First-principles data

PW91 predicts that a (0001) film of Pb (about 15 Å thick, with Ge for the outermost Pb) has a density of states N(E) averaged over approximately EF ± 0.2 eV of 0.579 states/eV per atom.
DFT-PBE gives CGeSi₄ (space group C222₁, #20) an electron effective mass of 0.25 m₀.
MACE-MPA-0+D3(BJ) (machine-learned potential) gives Se on the Te site (site 1 of 5) in BiSSb₃Te₅ (space group R3m, #160) (1-in-20 replacement) a substitutional energy of -0.2 eV.
rev-vdW-DF2 predicts that a 2D sheet of romarchite (tin(II) oxide) (4-layer slab) has an energy of cleavage of 0.4 J m-2.